formula	symmetry	system	method	remark	result
AuIn2	C2/m	on the lattice of CuIn2	LAK	-	density of electronic states g(E) within roughly 0.2 eV on either side of the Fermi level 0.264 states/eV per atom; average Fermi velocity 11.85 10⁵ m/s
TaNiAl2	I-4m2, No. 119	uniaxial [001] strain of -4.5%	PBEsol	-	density of electronic states g(E) within roughly 0.2 eV on either side of the Fermi level 0.760 states/eV per atom; average Fermi velocity 3.091 10⁵ m/s
Pb2NbRuO6	P4/mmm, No. 123	-	PBE	-	density of electronic states g(E) within roughly 0.2 eV on either side of the Fermi level 0.281 states/eV per atom; electron spin polarization in an energy window around E_F -50.25 %; largest local spin magnetic moment μ_spin 0.833 μB
TiCrC	P3m1, No. 156	lattice parameters set to TiWC values	PBE	-	density of electronic states g(E) within roughly 0.2 eV on either side of the Fermi level 0.902 states/eV per atom; average Fermi velocity 1.811 10⁵ m/s; electron spin polarization in an energy window around E_F -43.22 %; largest local spin magnetic moment μ_spin 0.949 μB
ZrV4N5	Immm, No. 71	uniaxial ε_[100] = +2.4%, ε_⊥ = 0	r2SCAN	-	density of electronic states g(E) within roughly 0.2 eV on either side of the Fermi level 0.688 states/eV per atom; tension-positive uniaxial stress 10.23 GPa
TaNb3AsP3	Cm, No. 8	-	LDA	doubtful	density of electronic states g(E) within roughly 0.2 eV on either side of the Fermi level 0.141 states/eV per atom
PbGe	I-4m2, No. 119	-	PBE	-	density of electronic states g(E) within roughly 0.2 eV on either side of the Fermi level 0.483 states/eV per atom; average Fermi velocity 12.24 10⁵ m/s
Fe4Co3Ni	Cmmm, No. 65	-	PBEsol	-	density of electronic states g(E) within roughly 0.2 eV on either side of the Fermi level 0.999 states/eV per atom; electron spin polarization in an energy window around E_F -70.17 %; largest local spin magnetic moment μ_spin 2.675 μB